compound	symmetry	system	theory	E_vac − E_CBM [eV]
Ba1 Ga1 O7 Y1 Zn3	P63mc	(10-10)-oriented surface, a half-occupied layer of O termination above BaYZn, from the bulk band edges	hybrid DFT (HSE06)	2.29
pyrite-type ZnSe2	Pa-3	(100) surface, ending in Se over Zn, from the bulk band edges	hybrid DFT (HSE06)	3.72
Co1 P2	P21/c	(1 0 0)-oriented surface, P termination above Co, from the bulk band edges	hybrid DFT (HSE06)	4.61
Ag3 F7 Hf1	Cm	(0 1 0)-oriented surface, AgF termination above F, from the bulk band edges	DFT (r2SCAN)	4.58